Relaxed structures from a DFT study of interstitial Na at the threading screw (c-type) dislocation in ZnO (P63mc)

They can include metastable forms and reference structures, such as a clean host or a free molecule. Learned potentials proposed many of the starting structures, and made any amorphous part.

The defect in the dipole's cell (NaO336Zn336, net moment 1 μB), relaxed in r2SCAN:
673
Lattice="17.7143 -19.567 2.6031 20.9673 19.567 -2.603 0 0 10.4225" pbc="T T T"
O 27.649 12.106 -1.485
O 18.049 12.108 -1.412
O 16.473 14.877 -1.44
O 21.229 12.135 -1.274
O 24.443 12.132 -1.298
O 19.622 14.968 -1.193
Zn 14.751 10.248 -1.061
O 22.844 14.951 -1.123
Zn 27.702 10.228 -0.901
Zn 16.383 13 -0.881
O 21.233 17.768 -0.888
Zn 16.382 7.488 -0.843
Zn 17.996 10.248 -0.793
Zn 19.591 7.451 -0.65
Zn 26.061 7.461 -0.743
Zn 21.214 10.261 -0.672
Zn 24.453 10.256 -0.705
Zn 26.09 13.034 -0.705
Zn 19.601 13.07 -0.666
Zn 17.965 4.661 -0.555
Zn 22.825 7.464 -0.613
Zn 22.84 13.051 -0.605
Zn 17.971 15.878 -0.608
Zn 24.431 4.677 -0.471
Zn 21.194 4.672 -0.439
Zn 21.222 15.846 -0.441
Zn 19.577 1.889 -0.197
Zn 22.782 1.893 -0.161
Zn 25.985 1.899 -0.241
O 32.486 1.903 -0.248
O 5.147 4.651 -0.125
Zn 17.91 -0.893 0.125
Zn 21.162 -0.898 0.136
Zn 1.916 0.892 0.061
Zn 5.139 0.88 0.078
Zn 34.115 0.882 0.114
Zn 37.379 0.886 0.078
O 8.312 4.774 0.081
Zn 14.575 -0.89 0.201
Zn 24.389 -0.896 0.199
Zn 8.325 0.835 0.185
O 9.77 2.128 0.172
O 34.041 4.649 0.171
O 29.027 -2.144 0.398
Zn 27.557 -0.852 0.425
O 9.992 7.458 0.424
Zn 16.329 -3.667 0.534
Zn 6.74 3.657 0.489
O 11.449 -4.663 0.621
Zn 26.028 -3.683 0.606
O 11.646 4.65 0.61
O 11.592 10.255 0.575
O 30.96 -4.643 0.696
O 30.784 4.578 0.706
Zn 11.535 1.529 0.757
O 13.211 7.467 0.794
Zn 13.118 -3.599 0.866
Zn 30.827 -1.607 0.947
Zn 32.505 3.568 0.86
Zn 9.83 3.921 0.927
Zn 8.282 6.575 0.858
O 29.243 7.414 0.939
O 14.807 10.27 0.918
Zn 27.592 -6.595 0.969
O 8.277 -4.633 1.089
Zn 29.132 -3.978 1.064
O 32.757 -1.97 1.109
O 13.437 1.998 1.088
O 16.416 7.471 1.135
O 27.635 10.223 1.078
O 16.409 13.091 1.094
Zn 11.559 -6.515 1.247
O 9.953 -1.735 1.201
O 14.821 4.698 1.154
Zn 11.537 6.527 1.225
O 26.014 7.44 1.233
O 18.016 10.278 1.184
Zn 30.866 -6.522 1.335
O 27.605 4.621 1.252
Zn 30.924 6.445 1.344
O 19.598 7.442 1.328
O 21.211 10.276 1.306
O 24.422 10.27 1.273
O 19.614 13.11 1.313
O 26.042 13.077 1.276
Zn 9.949 -9.341 1.387
O 5.103 -4.627 1.397
O 17.972 4.614 1.424
O 22.808 7.452 1.366
Zn 13.136 9.339 1.392
O 22.825 13.086 1.373
O 18.003 15.94 1.375
Zn 9.968 -3.71 1.509
O 21.185 4.628 1.541
O 24.406 4.633 1.509
Zn 14.743 12.137 1.542
O 21.225 15.896 1.537
Zn 8.347 -6.528 1.617
O 6.719 -1.825 1.571
O 35.712 -1.749 1.599
O 29.098 1.769 1.585
Zn 29.305 9.286 1.55
Zn 32.511 -3.824 1.675
O 3.506 -1.817 1.716
O 16.325 1.769 1.689
O 25.934 1.837 1.749
Zn 13.136 3.825 1.669
Zn 14.746 6.588 1.668
Zn 16.363 9.351 1.71
O 19.548 1.813 1.783
O 22.762 1.825 1.82
Zn 29.309 3.773 1.76
Zn 27.678 6.532 1.76
Zn 26.054 9.317 1.824
Zn 17.977 12.141 1.824
Zn 27.665 12.065 1.754
Zn 16.351 14.943 1.781
Zn 17.959 6.523 1.922
Zn 19.589 9.329 1.899
Zn 22.82 9.337 1.944
Zn 24.446 12.126 1.936
Zn 6.758 -3.754 2
O 1.907 0.977 2.04
Zn 16.316 3.722 2.017
Zn 21.196 6.535 2.039
Zn 24.434 6.541 1.999
Zn 21.201 12.137 1.958
Zn 19.572 14.946 2.039
O 17.9 -0.994 2.108
O 21.165 -0.976 2.119
O 5.159 0.974 2.064
O 37.331 0.998 2.052
O 33.968 1.101 2.136
Zn 26.054 3.769 2.148
Zn 22.829 14.914 2.109
Zn 3.507 -3.74 2.155
O 14.544 -1.052 2.232
O 24.419 -0.976 2.188
Zn 34.017 -0.916 2.229
O 8.37 0.997 2.184
Zn 19.557 3.74 2.213
Zn 22.801 3.75 2.25
Zn 8.267 -0.94 2.272
Zn 11.067 -0.666 2.253
Zn 14.601 0.958 2.309
Zn 21.215 17.695 2.349
O 19.617 -14.905 2.409
O 19.559 -3.754 2.389
O 22.811 -3.752 2.426
Zn 5.129 -0.967 2.424
O 27.636 -0.978 2.408
Zn 37.314 -0.945 2.427
O 16.356 -14.894 2.479
O 16.307 -3.76 2.512
Zn 1.887 -0.954 2.453
Zn 30.263 0.577 2.476
Zn 17.924 0.944 2.485
Zn 21.149 0.951 2.54
Zn 27.443 0.958 2.541
O 6.764 3.748 2.479
O 17.979 -12.124 2.611
O 21.224 -12.117 2.591
O 19.59 -9.323 2.637
O 17.957 -6.532 2.618
O 21.196 -6.528 2.571
O 26.061 -3.759 2.596
Zn 24.352 0.958 2.567
O 24.431 -12.083 2.72
O 22.82 -9.308 2.678
O 24.443 -6.536 2.68
O 11.545 1.097 2.691
O 14.725 -12.12 2.798
O 16.351 -9.343 2.75
O 14.715 -6.586 2.818
Zn 19.534 -1.834 2.829
Zn 3.527 1.825 2.777
Zn 35.711 1.841 2.799
O 32.442 3.822 2.844
O 8.351 6.559 2.834
O 26.067 -9.342 2.872
O 27.664 -6.574 2.943
O 13.07 -3.812 2.852
Zn 16.27 -1.814 2.868
Zn 22.775 -1.833 2.87
O 30.86 -1.155 2.877
Zn 6.736 1.818 2.902
O 9.955 3.839 2.878
Zn 17.997 -15.873 2.969
Zn 21.226 -15.891 2.97
O 13.092 -9.34 3.013
O 29.264 -3.877 3.009
Zn 25.982 -1.842 3.038
O 9.983 9.311 3.027
Zn 14.772 -15.876 3.113
O 11.459 -12.145 3.118
Zn 17.956 -4.628 3.136
Zn 21.176 -4.629 3.091
Zn 5.114 4.627 3.097
Zn 19.608 -13.082 3.165
Zn 22.817 -13.09 3.222
Zn 19.587 -7.446 3.237
O 11.485 -6.529 3.226
Zn 24.399 -4.636 3.191
Zn 9.826 1.909 3.207
O 11.599 6.491 3.207
Zn 16.384 -13.08 3.263
Zn 17.996 -10.275 3.294
Zn 21.202 -10.265 3.264
Zn 22.794 -7.433 3.274
O 30.922 -6.506 3.314
Zn 14.764 -4.689 3.325
Zn 34.151 4.675 3.34
O 30.847 6.474 3.331
Zn 24.394 -10.24 3.393
O 9.879 -9.336 3.365
Zn 16.386 -7.468 3.353
Zn 13.187 -1.951 3.418
Zn 29.113 -1.959 3.382
Zn 32.624 1.951 3.371
Zn 8.26 4.674 3.39
O 13.201 9.287 3.371
Zn 13.153 -13.083 3.508
Zn 14.769 -10.266 3.477
Zn 25.993 -7.47 3.465
Zn 27.553 -4.695 3.507
O 9.766 -3.858 3.478
O 29.245 9.285 3.531
O 14.811 12.101 3.52
Zn 13.16 -7.473 3.647
O 8.249 -6.567 3.597
O 32.508 -3.646 3.64
O 13.133 3.573 3.637
O 14.782 6.453 3.642
Zn 9.924 7.442 3.643
Zn 27.638 -10.242 3.652
O 29.115 3.836 3.709
O 27.597 6.548 3.737
O 16.406 9.283 3.686
O 27.63 12.089 3.733
Zn 11.549 -10.294 3.793
Zn 29.243 -7.435 3.766
Zn 11.542 -4.645 3.821
O 26.015 9.321 3.801
Zn 11.534 10.248 3.811
O 18.032 12.101 3.799
O 16.46 14.896 3.751
Zn 11.474 4.638 3.864
Zn 30.929 4.591 3.922
O 17.992 6.464 3.9
O 19.618 9.289 3.876
O 22.819 9.311 3.922
O 21.223 12.131 3.937
O 24.436 12.14 3.914
Zn 9.947 -7.48 4.014
Zn 30.826 -4.641 3.951
O 6.686 -3.66 3.989
O 11.344 -1.388 3.973
O 16.359 3.642 3.994
O 21.205 6.486 4.016
O 24.408 6.49 3.979
Zn 13.117 7.438 4.044
O 19.616 14.956 4.021
O 3.474 -3.683 4.134
O 30.771 1.458 4.057
O 26.003 3.673 4.135
O 22.844 14.953 4.089
O 34.078 -0.772 4.212
O 19.575 3.679 4.191
O 22.791 3.685 4.228
Zn 29.317 7.42 4.153
Zn 14.745 10.24 4.151
Zn 9.56 -2.164 4.346
O 8.195 -0.801 4.252
O 14.587 0.836 4.306
Zn 14.673 4.606 4.345
Zn 27.69 10.213 4.318
Zn 16.368 13.026 4.312
O 21.238 17.758 4.328
Zn 8.273 -4.782 4.372
Zn 32.344 -1.79 4.364
O 1.877 -0.893 4.431
O 5.08 -0.885 4.403
O 37.325 -0.878 4.402
Zn 12.732 1.72 4.371
Zn 16.339 7.433 4.364
Zn 17.974 10.236 4.412
O 17.913 0.889 4.461
O 21.158 0.899 4.517
O 24.373 0.895 4.545
O 27.517 0.85 4.504
Zn 27.6 4.769 4.529
Zn 26.033 7.483 4.476
Zn 21.201 10.256 4.539
Zn 24.438 10.267 4.508
Zn 26.084 13.044 4.508
Zn 19.588 13.058 4.542
Zn 5.106 -4.664 4.623
Zn 28.962 2.131 4.61
Zn 19.57 7.444 4.558
Zn 22.809 7.464 4.6
Zn 22.831 13.053 4.608
Zn 17.958 15.86 4.615
Zn 17.918 4.643 4.659
Zn 24.41 4.673 4.737
O 19.571 -1.874 4.81
Zn 35.638 -1.839 4.824
O 3.583 1.88 4.755
Zn 16.213 1.854 4.816
O 35.859 1.947 4.765
Zn 21.172 4.667 4.771
Zn 21.215 15.839 4.769
O 17.983 -15.796 4.947
O 21.233 -15.817 4.949
Zn 6.69 -1.883 4.895
O 16.332 -1.879 4.856
O 22.819 -1.875 4.851
O 6.864 1.859 4.884
Zn 3.486 -1.888 4.956
O 26.071 -1.873 5.021
Zn 19.52 1.883 5.007
O 14.731 -15.772 5.085
O 19.61 -13.031 5.142
O 17.953 -4.648 5.114
O 21.203 -4.649 5.069
O 10.197 1.876 5.138
Zn 22.759 1.896 5.059
Zn 25.963 1.913 5.062
O 5.184 4.645 5.079
O 16.361 -13.02 5.239
O 22.842 -13.034 5.202
O 21.219 -10.235 5.242
O 19.591 -7.441 5.214
O 24.458 -4.654 5.172
O 17.99 -10.25 5.27
O 16.378 -7.484 5.328
O 22.832 -7.434 5.252
O 14.782 -4.782 5.304
O 29.291 -1.939 5.308
Zn 17.954 -0.888 5.333
Zn 1.955 0.897 5.266
Zn 5.195 0.884 5.292
Zn 34.312 0.888 5.326
Zn 37.433 0.902 5.263
O 32.907 2.236 5.299
O 34.195 4.838 5.317
Zn 18.002 -17.724 5.368
O 24.445 -10.233 5.369
O 26.063 -7.469 5.44
O 13.318 -2.14 5.393
Zn 21.186 -0.894 5.35
Zn 24.418 -0.884 5.423
Zn 14.761 -0.846 5.414
Zn 8.534 0.875 5.386
O 8.43 4.646 5.358
O 13.117 -12.983 5.478
O 14.734 -10.225 5.453
O 27.677 -4.696 5.476
Zn 19.613 -14.937 5.642
O 13.095 -7.469 5.629
Zn 19.582 -3.676 5.624
Zn 27.697 -0.884 5.56
O 10.008 7.447 5.622
Zn 16.389 -14.934 5.73
O 29.321 -7.468 5.746
Zn 16.35 -3.666 5.724
Zn 22.812 -3.682 5.656
Zn 6.764 3.655 5.721
Zn 18.008 -12.132 5.846
Zn 21.214 -12.118 5.824
O 11.49 -10.272 5.774
Zn 17.988 -6.481 5.844
Zn 21.202 -6.48 5.807
O 11.441 -4.661 5.817
Zn 26.032 -3.674 5.845
O 11.641 4.646 5.835
O 11.594 10.247 5.789
Zn 19.604 -9.299 5.871
Zn 22.808 -9.289 5.917
Zn 24.425 -6.483 5.918
O 30.934 -4.664 5.926
O 30.803 4.63 5.922
Zn 14.792 -12.112 6.014
Zn 24.401 -12.105 5.969
Zn 16.405 -9.335 5.983
O 9.874 -7.48 5.997
Zn 11.548 -1.556 5.968
Zn 31.168 1.506 5.953
O 13.2 7.445 6.019
Zn 26.028 -9.322 6.107
Zn 14.804 -6.588 6.07
Zn 13.257 -3.935 6.145
Zn 9.974 3.577 6.068
Zn 32.657 3.991 6.124
Zn 8.34 6.488 6.051
O 29.233 7.45 6.138
O 14.804 10.254 6.128
Zn 13.16 -9.341 6.242
Zn 27.637 -6.534 6.168
Zn 29.227 -3.674 6.184
O 8.257 -4.71 6.347
O 9.647 -2.011 6.289
O 32.599 -1.862 6.32
O 14.803 4.613 6.317
O 16.402 7.441 6.339
O 27.645 10.269 6.297
O 16.436 13.031 6.292
Zn 11.559 -12.15 6.358
Zn 11.548 -6.54 6.428
O 13.126 1.712 6.437
O 18.021 10.245 6.389
O 27.622 4.659 6.504
Zn 11.524 6.496 6.463
O 19.605 7.433 6.536
O 26.018 7.46 6.453
O 21.22 10.269 6.518
O 24.428 10.278 6.486
O 19.626 13.094 6.523
O 26.056 13.094 6.487
Zn 9.951 -9.35 6.594
Zn 30.85 -6.515 6.562
O 5.101 -4.618 6.602
O 29.194 1.876 6.55
O 17.978 4.618 6.641
Zn 30.908 6.504 6.558
O 22.818 7.446 6.579
Zn 13.137 9.319 6.602
O 22.837 13.087 6.585
O 18.027 15.921 6.607
Zn 13.113 3.689 6.734
O 24.431 4.616 6.718
Zn 14.749 12.122 6.74
O 21.246 15.892 6.749
Zn 32.484 -3.733 6.761
O 35.701 -1.787 6.804
O 16.363 1.813 6.812
O 21.204 4.621 6.751
Zn 14.735 6.511 6.839
Zn 29.308 9.318 6.764
Zn 8.335 -6.599 6.866
Zn 9.941 -3.842 6.869
O 3.516 -1.814 6.937
O 6.75 -1.78 6.867
Na 30.649 -1.053 6.898
Zn 16.359 9.324 6.909
O 19.575 1.816 6.987
O 22.82 1.815 7.037
O 26.086 1.785 7.033
Zn 29.313 3.765 6.982
Zn 27.686 6.568 6.99
Zn 26.068 9.343 7.038
Zn 18.003 12.1 7.033
Zn 16.416 14.851 7.003
Zn 17.96 6.527 7.13
Zn 19.6 9.316 7.11
Zn 24.465 12.136 7.146
Zn 6.758 -3.732 7.2
O 1.979 0.971 7.246
O 37.484 0.985 7.241
Zn 16.32 3.743 7.239
Zn 21.205 6.529 7.249
Zn 24.446 6.531 7.206
Zn 22.832 9.333 7.154
Zn 21.218 12.13 7.169
Zn 19.604 14.928 7.248
O 18.071 -17.663 7.342
O 17.941 -0.981 7.32
O 21.205 -0.974 7.331
O 5.214 0.983 7.274
O 34.446 1.001 7.283
Zn 22.854 14.917 7.319
Zn 3.507 -3.738 7.372
O 14.719 -1.016 7.415
O 24.477 -0.981 7.404
Zn 33.968 -0.905 7.367
O 8.562 1.04 7.416
Zn 19.57 3.741 7.417
Zn 26.08 3.741 7.356
Zn 8.467 -0.968 7.494
Zn 12.025 0.624 7.478
Zn 14.816 0.921 7.505
Zn 22.821 3.743 7.464
Zn 21.25 17.695 7.55
O 19.643 -14.903 7.621
O 19.584 -3.745 7.603
O 22.835 -3.749 7.635
Zn 5.139 -0.954 7.65
O 27.85 -1.017 7.614
Zn 37.295 -0.947 7.605
O 31.629 0.811 7.604
O 16.394 -14.884 7.707
O 16.329 -3.756 7.714
Zn 1.888 -0.955 7.663
Zn 17.948 0.959 7.68
Zn 21.186 0.956 7.743
Zn 27.805 0.978 7.675
O 6.787 3.748 7.699
O 18.003 -12.114 7.823
O 21.246 -12.12 7.802
O 19.607 -9.321 7.849
O 17.975 -6.527 7.824
O 21.213 -6.528 7.784
O 26.086 -3.735 7.823
Zn 24.443 0.957 7.769
O 24.478 -12.126 7.943
O 22.842 -9.319 7.894
O 24.457 -6.525 7.895
O 11.537 -1.135 7.912
O 14.78 -12.047 7.991
O 16.378 -9.316 7.96
O 14.738 -6.57 8.047
Zn 19.573 -1.823 8.046
Zn 3.586 1.833 7.987
Zn 6.834 1.801 8.049
O 8.369 6.568 8.026
O 26.078 -9.342 8.082
O 27.688 -6.569 8.143
O 13.133 -3.858 8.097
Zn 16.355 -1.827 8.142
Zn 22.823 -1.828 8.08
Zn 35.968 1.86 8.098
Zn 33.033 2.026 8.138
O 10.022 3.791 8.056
O 32.531 3.901 8.093
Zn 18.022 -15.876 8.182
Zn 21.252 -15.889 8.177
O 13.1 -9.32 8.223
O 29.322 -3.758 8.188
Zn 26.099 -1.791 8.199
O 9.981 9.314 8.239
Zn 14.787 -15.878 8.305
O 11.473 -12.115 8.345
Zn 17.983 -4.625 8.336
Zn 21.201 -4.626 8.301
Zn 5.14 4.621 8.32
Zn 19.624 -13.081 8.375
Zn 22.836 -13.097 8.437
Zn 19.602 -7.444 8.447
O 11.483 -6.506 8.411
Zn 24.427 -4.621 8.41
Zn 13.263 -1.93 8.441
O 11.598 6.507 8.443
Zn 16.399 -13.065 8.462
Zn 18.01 -10.269 8.508
Zn 21.217 -10.267 8.475
Zn 22.814 -7.439 8.483
O 30.915 -6.51 8.544
Zn 8.328 4.669 8.525
O 30.838 6.446 8.542
Zn 24.42 -10.269 8.597
O 9.879 -9.302 8.576
Zn 16.412 -7.454 8.58
Zn 14.83 -4.687 8.611
Zn 27.624 -4.675 8.639
Zn 9.911 1.931 8.622
Zn 34.242 4.712 8.628
O 13.204 9.309 8.581
Zn 13.221 -12.951 8.742
Zn 14.793 -10.214 8.695
Zn 26.014 -7.463 8.663
O 13.318 3.836 8.702
O 29.249 9.276 8.743
O 14.825 12.107 8.722
Zn 13.161 -7.451 8.848
O 8.299 -6.471 8.841
O 32.604 -3.79 8.76
O 9.945 -3.597 8.837
O 14.834 6.546 8.819
Zn 27.641 -10.26 8.861
Zn 29.118 -1.95 8.878
Zn 9.922 7.446 8.865
O 16.424 9.321 8.889
Zn 11.55 -10.256 9.007
Zn 29.242 -7.446 8.988
O 29.195 3.624 8.98
Zn 11.543 4.625 9.036
O 27.63 6.497 8.965
O 26.033 9.308 9.014
Zn 11.532 10.248 9.02
Zn 11.609 -4.654 9.072
Zn 30.862 -4.627 9.117
Zn 30.961 4.563 9.141
O 18.01 6.479 9.112
O 19.629 9.294 9.088
O 22.828 9.311 9.132
Zn 9.964 -7.451 9.248
O 6.72 -3.654 9.178
O 11.746 1.355 9.193
O 16.396 3.647 9.228
O 21.218 6.488 9.226
O 24.421 6.49 9.183
Zn 13.136 7.455 9.235
O 30.95 -1.228 9.347
O 26.013 3.677 9.335
O 3.502 -3.682 9.35
O 34.195 -0.776 9.399
Zn 31.141 0.673 9.441
O 19.603 3.68 9.396
O 22.809 3.688 9.442
Zn 29.329 7.416 9.383
Zn 8.399 -4.623 9.54
Zn 32.751 -2.041 9.542
O 8.482 -0.845 9.492
O 14.897 0.783 9.485
Zn 6.738 -7.441 9.564
Zn 10.318 -1.74 9.559
O 1.914 -0.895 9.643
O 5.164 -0.895 9.626
O 37.373 -0.867 9.593
Zn 13.526 2.142 9.569
Zn 14.804 4.765 9.603
O 27.572 0.828 9.708
O 18.001 0.876 9.658
O 21.188 0.891 9.72
O 24.379 0.879 9.744
Zn 27.67 4.687 9.698
Zn 5.151 -4.645 9.836
Zn 6.854 -1.864 9.996
O 19.538 -1.875 10.025
Zn 35.723 -1.84 10.03
O 3.535 1.879 9.966
O 6.764 1.874 10.036
Zn 29.094 1.975 10.034
O 16.249 -1.869 10.125
O 22.791 -1.883 10.06
Zn 16.387 1.873 10.14
O 35.737 1.903 10.072
O 18.017 -15.795 10.164
O 21.256 -15.811 10.157
Zn 3.542 -1.88 10.156
O 26.03 -1.885 10.187
O 14.768 -15.775 10.303
O 17.922 -4.643 10.318
O 21.183 -4.65 10.279
O 16.368 -13 10.444
O 19.612 -13.019 10.353
O 22.844 -13.041 10.414
O 19.572 -7.434 10.425
O 24.436 -4.659 10.389
O 12.923 -1.892 10.372
O 17.974 -10.228 10.485
O 21.211 -10.233 10.453
O 22.816 -7.437 10.46
Zn 18.104 -17.72 10.594
O 24.434 -10.245 10.572
O 26.031 -7.501 10.64
O 16.335 -7.436 10.554
O 27.607 -4.789 10.617
O 14.669 -4.66 10.58
O 13.142 -12.971 10.716
O 14.731 -10.209 10.671
O 13.077 -7.46 10.827
Zn 19.562 -3.68 10.832
Zn 16.429 -14.908 10.919
Zn 19.643 -14.924 10.853
Zn 22.795 -3.687 10.868
Zn 21.222 -12.116 11.035
O 11.484 -10.272 10.985
O 29.315 -7.459 10.97
Zn 21.19 -6.481 11.016
Zn 18.014 -12.112 11.056
Zn 19.6 -9.293 11.082
Zn 22.805 -9.292 11.123
Zn 17.974 -6.472 11.063
Zn 24.412 -6.49 11.122
Zn 14.817 -12.085 11.246
Zn 24.413 -12.119 11.166
Zn 16.392 -9.295 11.198
O 9.883 -7.467 11.223
Zn 26.012 -9.346 11.317
Zn 14.745 -6.504 11.267
Zn 13.151 -9.324 11.456
Zn 11.55 -12.153 11.56
O 18.015 -17.672 12.572
